Within HSE06@PBE, cinnabar (mercury sulfide) (P3221) is found to have a computed minimum direct band gap of 1.982 eV. In experiments on it, the band gap is 2.03 eV (α, direct).

Cs2FI (R-3m) (at 1.5 GPa) was studied in PBE0@PBE, where its computed minimum direct band gap equals 5.424 eV.

Within PBE+U, K2MnO3 (Cmcm) is found to have a net spin moment of 0.00 μB per atom.

Within DFT-PBE, L10 NiPt (P4/mmm) is found to have an average volume per atom of 13.4 Å3/atom.

Li8WO6 (R-3) was studied in DFT-PBEsol, where its E_form equals -1.88 eV/atom.

BaSn2PAs (P4mm) (at 3 GPa) was studied in DFT (r2SCAN), where its unit-cell parameter a equals 5.049 Å, its c-axis length equals 6.207 Å, its crystallographic density D_x equals 5.044 g cm⁻³, its nearest-neighbor distance averaged over all atoms equals 2.729 Å, its shortest center-to-vertex distance in the Ba coordination polyhedron equals 2.984 Å and its longest Ba bond length in the first coordination shell equals 3.222 Å.

An atomically thin sheet of Ga2TeSe (+2% uniaxial strain in its plane, at right angles to a shortest lattice vector, other dimensions held) was studied in HSE06@PBE (remark: doubtful), where its electron affinity equals 4.10 eV.

chalcopyrite LiInTe2 (I-42d) was studied in DFT (r2SCAN), where its melting temperature equals 980.4 K. Experiment gives it a melting point of 935 K (tetragonal).

Within DFT-PBE, Pb3STe2 (I4/mmm) is found to have an average volume per atom of 33.2 Å3/atom.

Within DFT-PBEsol, CdSr3F8 (C2/m) is found to have a crystallographic density D_x of 4.790 g cm⁻³, a nearest-neighbor distance averaged over all atoms of 2.412 Å, a unit-cell parameter a of 13.29 Å, a b-axis length of 4.020 Å, a c-axis length of 6.947 Å and an angle β between the conventional lattice vectors a and c of 99.86 deg.

Within DFT (LDA), Sr2ZrTiO6 (P4/mmm) (remark: doubtful) is found to have a m_h* (harmonic average over directions) of 1.231 m0.

Within SevenNet-0 (machine-learned potential), thiospinel Sc2MnS4 (+1.6% uniaxial strain along [001]) is found to have an E(ε) − E(0) of 0.763 meV atom⁻¹ and a tension-positive uniaxial stress of 0.756 GPa.

Within DFT-PBE, HfZrO4 (P4/mmm) (at 8 GPa) is found to have a unit-cell parameter a of 3.566 Å, a c-axis length of 5.044 Å, a crystallographic density D_x of 8.640 g cm⁻³, a nearest-neighbor distance averaged over all atoms of 2.180 Å, a shortest center-to-vertex distance in the Zr coordination polyhedron of 2.190 Å and a longest Zr bond length in the first coordination shell of 2.190 Å.

Mn3IrAl3Sn (P-6m2) (-1.6% biaxial strain in the (0001) plane) was studied in DFT (LDA), where its largest single-site spin moment (m_max) equals 1.717 μ_B.

Within DFT-PBEsol, SnGeN2 (Ima2) (-0.75% biaxial strain in the (001) plane) is found to have an average electron effective mass of 0.26 m0.

Within DFT (r2SCAN), HfZrTi2N4 (F222) is found to have an electronic DOS in a window of about ±0.4 eV centered on the Fermi energy of 0.391 states/eV per atom.

Within PET-OMat-S (machine-learned potential), Ga3Al3N3As2P (P31m) (-3.6% biaxial strain in the (0001) plane, other dimensions held) is found to have an E(ε) − E(0) of 27.09 meV atom⁻¹ and a mean in-plane stress σ_∥ (positive = tensile) of -7.688 GPa.

Within DFT-PBE, In2GaAlSb4 (Cm) (+4.5% biaxial strain in the (001) plane, other dimensions held) is found to have an E(ε) − E(0) of 35.99 meV atom⁻¹ and a mean in-plane stress σ_∥ (positive = tensile) of 3.516 GPa.

Within DFT-PBEsol, In2GeSiO7 (Cm) (+2% uniaxial strain along [010]) is found to have a unit-cell parameter a of 6.555 Å, a b-axis length of 8.946 Å, a c-axis length of 4.817 Å, a crystallographic density D_x of 5.322 g cm⁻³, a nearest-neighbor distance averaged over all atoms of 1.767 Å and a shortest center-to-vertex distance in the Si coordination polyhedron of 1.611 Å.

WMoS4 (P-6m2) (+2% biaxial strain in the (0001) plane) was studied in DFT (LDA), where its average volume per atom equals 17.5 Å3/atom.

ScGdO3 (P3m1) was studied in HSE03 (remark: doubtful: the step to a band edge, which was taken from another method's bands, may not hold here), where its computed energy gap equals 5.23 eV.

Within HSE06@PBE, β-germanium nitride (+2.4% uniaxial strain along [1-100]) is found to have a computed minimum direct band gap of 3.457 eV.

Ag5CdSn2 (Pmm2) (+2% uniaxial strain along [100], other dimensions held) was studied in DFT (r2SCAN), where its computed energy gap equals 0.00 eV.

Within DFT (r2SCAN), Hg3SeTe2 (C2221) is found to have an E_form of -0.20 eV/atom.

Within SCAN, In2GaAlSe6 (R3) (remark: doubtful) is found to have an electronic DOS in a window of about ±0.2 eV centered on the Fermi energy of 0.012 states/eV per atom.

Within DFT-PBE, TiTaAl2 (I4/mmm) is found to have a ρ_0λ within the basal plane of 10.66 10⁻¹⁶ Ω m² and a ρλ figure of merit for c-axis transport of 10.77 10⁻¹⁶ Ω m².

Within PET-OMAD-S (machine-learned potential), TaNbO5 (Pm) (+1.2% biaxial strain in the (001) plane) is found to have a softest optical mode frequency at q = 0 (negative if unstable) of -244.2 cm^-1.

Within rev-vdW-DF2, CrPtS4 (P2/m) (+1.5% uniaxial strain along [001]) is found to have an average volume per atom of 17.6 Å3/atom.

Cu4InGa3O8 (C2/m) was studied in MACE-MPA-0 (machine-learned potential), where its E_form equals -1.39 eV/atom.

Li4CaB2O6 (Pnnm) (+3% biaxial strain in the (100) plane, other dimensions held) was studied in PET-MAD-S 1.6 (machine-learned potential), where its E(ε) − E(0) equals 9.374 meV atom⁻¹ and its mean in-plane stress σ_∥ (positive = tensile) equals 4.724 GPa.

Al2AsSb (R3m) (+1% uniaxial strain along [11-20]) was studied in DFT (r2SCAN), where its softest optical mode frequency at q = 0 (negative if unstable) equals 64.19 cm^-1.

Within rVV10, Sr2CuCl4I2 (I4/mmm) is found to have an electronic DOS in a window of about ±0.2 eV centered on the Fermi energy of 0.479 states/eV per atom.